{"formula": "Tl3AsS4", "sg": "Pnma, no. 62", "xc": "r2SCAN+rVV10", "VB1–VB2 splitting [eV]": 0.00}
{"formula": "SrRe2O8", "sg": "P-3m1, no. 164", "xc": "r2SCAN+rVV10", "VB1–VB2 splitting [eV]": 0.00}
{"formula": "K2UTeO7", "sg": "P21/c, no. 14", "xc": "DFT-r2SCAN", "VB1–VB2 splitting [eV]": 0.00}
{"formula": "CsNaNbOF5", "sg": "Pbcn, no. 60", "xc": "DFT-r2SCAN", "VB1–VB2 splitting [eV]": 0.00}
{"formula": "Na10SrSi12", "sg": "I-43m, no. 217", "xc": "DFT-r2SCAN", "VB1–VB2 splitting [eV]": 0.00}
{"formula": "K2TiSnO4", "sg": "Pmmn, no. 59", "xc": "DFT-r2SCAN", "VB1–VB2 splitting [eV]": 0.32}
{"formula": "RaLa2F8", "sg": "C2/m, no. 12", "xc": "DFT-r2SCAN", "VB1–VB2 splitting [eV]": 0.00}
{"formula": "AlPSe3S", "sg": "P1", "xc": "r2SCAN+rVV10", "VB1–VB2 splitting [eV]": 0.48}